| crystal | symmetry | method | result | experimental value |
|---|---|---|---|---|
| orthorhombic MnLi₂O₂ | Immm | DFT (r2SCAN) | enthalpy of formation -1.95 eV per atom | - |
| orthorhombic ScCuSrS₃ | Cmcm | vdW-DF3-opt2 | magnetic moment per atom 0.00 μB/atom | - |
| monoclinic La₂Br₂Cl | C2/m | r2SCAN+rVV10 | magnetic moment per atom 0.00 μB/atom | - |
| monoclinic TiLi₂Ge₂O₇ | C2/c | DFT (r2SCAN) | calculated minimum direct band gap 3.49 eV | - |
| 2H-CdI₂ | P3̄m1 | r2SCAN with spin-orbit coupling | r²SCAN spin-splitting energy ΔE at the VBM 0.000 meV; r2SCAN Rashba coefficient αR at the valence band maximum 0.00 eV Å; r2SCAN spin splitting at the conduction band minimum 0.000 meV; Rashba coupling strength αR at the bottom of the conduction band in r2SCAN 0.00 eV Å; valley splitting Δv of the valence band edge at the r²SCAN level 0.000 meV | - |
| Cs2Rb7Br9 | Amm2 | DFT (r2SCAN) | magnetic moment per atom 0.00 μB/atom | - |
| tetragonal PdTl₂Br₄ | P4/mmm | r2SCAN+rVV10 | mean atomic volume 33.3 Å³ per atom | - |
| hexagonal RuK₂O₄ | P6̄2m | DFT (r2SCAN) | enthalpy of formation -1.47 eV per atom | - |
| orthorhombic Pt₅Zr₂HfSc₂ | Cmcm | DFT (r2SCAN) | enthalpy of formation -1.24 eV per atom | - |
| monoclinic Pt₅Te₂Cl₈ | C2/m | r2SCAN+D4 | enthalpy of formation -0.54 eV per atom | - |
| A15 OsNb₃ | - | DFT (r2SCAN) | calculated energy gap 0.00 eV | band gap = 0 eV (A15, a metal, no gap) |
| Tl2BeF4 | P-3m1 | DFT (r2SCAN) | calculated energy gap 4.43 eV | - |
| elpasolite ScNaCs₂Br₆ | Fm3̄m | DFT (r2SCAN) | ε∞ (r2SCAN) 3.17 | - |
| cubic AcNaCs₂Cl₆ | Fm3̄m | r2SCAN0 | enthalpy of formation -2.52 eV per atom | - |
| triclinic OsSb₂Te | P1̄ | r2SCAN+rVV10 | ρ 9.20 g/cm^3; E_compound − E_competing phases -27 meV per atom; cohesive energy 4.30 eV per atom | - |
| tetragonal Hg₂Y₃ | P4/mbm | DFT (r2SCAN) | enthalpy of formation -0.50 eV per atom | - |